{"compound": "ordered Al0.5In1.5O3", "space_group": "Imm2", "method": "r2SCAN meta-GGA", "electron effective mass m* [m_e]": 0.23}
{"compound": "Al3Ru6Ta2Ti", "space_group": "P-3m1", "method": "DFT-LDA", "DOS within ~0.4 eV of EF [states/eV per atom]": 0.481}
{"compound": "AlZn2Mg2", "space_group": "P4/mbm", "system": "(100) surface plane, 6.6 Å film", "method": "r2SCAN meta-GGA", "remark": "doubtful", "DOS within ~0.2 eV of EF [states/eV per atom]": 0.393}
{"compound": "Ag2NaAsO4", "space_group": "I-42m", "system": "(100) surface plane, 12.3 Å film", "method": "r2SCAN meta-GGA", "valence band maximum below the vacuum level [eV]": 5.86}